DFT results

| Formula | System | Theory | Remark | Mean energy of segregation per solute atom from its most stable position in bulk RuAl (negative if exothermic) [eV] |
|---|---|---|---|---|
| O solute at the 52.2° asymmetric Σ75 (3 -4 0)/(2 -11 10) boundary in RuAl (CsCl structure) | lowest arrangement found, 4.5 solute atoms per nm² | r2SCAN | not checked against measurements; the solute changed the boundary's structure; a lower structure may exist | -2.19 |